Calculated properties

rhombohedral ordered CoGe0.25Si0.75 (space group R3)
functional: SCAN
remark: doubtful: it includes the strain energy of another functional's geometry
formation energy from the elements: -0.4 eV atom⁻¹

trigonal LuYLa2O6 (space group P3m1)
functional: GGA-PBE
formation energy from the elements: -3.5 eV atom⁻¹

tetragonal AlInNSb (space group P-4m2)
functional: GGA-PBEsol
remark: doubtful
formation energy from the elements: 0.0 eV atom⁻¹

rhombohedral sodium niobium oxide (space group R3c)
functional: GGA-PBEsol
formation energy from the elements: -2.5 eV atom⁻¹
experiment: NaNbO3 (Pbcm): formation enthalpy -1315.9 kJ/mol (298 K)

MoIrSe2Te2 (space group P2/m)
functional: GGA-PBE
formation energy from the elements: -0.2 eV atom⁻¹

CoCu (space group C2/m)
functional: rev-vdW-DF2
remark: doubtful: it includes the strain energy of another functional's geometry
formation energy from the elements: 0.1 eV atom⁻¹

triclinic NiCoMg8O10 (space group P1)
functional: PBE+U
formation energy from the elements: -2.6 eV atom⁻¹

monoclinic Al3Y5N8 (space group C2/m)
functional: PET-OMat-S (machine-learned potential)
formation energy from the elements: -1.3 eV atom⁻¹